First-principles data

r2SCAN run on Sc4FeSb [C2/c] finished: saturation magnetization = 0.072 T, spin polarization at the Fermi level = -7 %
r2SCAN run on Co2RuInN [P4/mmm] finished: saturation magnetization = 0.033 T, spin polarization at the Fermi level = -23 %
r2SCAN+rVV10 run on NpBi [Fm-3m] finished: saturation magnetization = 0.69 T, spin polarization at the Fermi level = 68 %
r2SCAN+rVV10 run on SrPdNpSe3 [P21/m] finished: saturation magnetization = 0.26 T, spin polarization at the Fermi level = 54 %